Calculated properties

[DFT (r2SCAN)] LiLaCdSbAs (space group Pmmm, no. 47), periodic 1/1 multilayer: average bond length from Sb to its 5 closest atoms = 2.886 Å